Computed values

ZrBr4 adsorbed on α-cristobalite SiO2(101) with 4.9 single silanols per nm² (coverage 0.61 per nm², intact) was studied in HSE06-D3//r²SCAN+rVV10 (remark: the same calculation in r2SCAN+rVV10 missed its lab check), where its adsorption energy (negative if bound) equals -1.25 eV.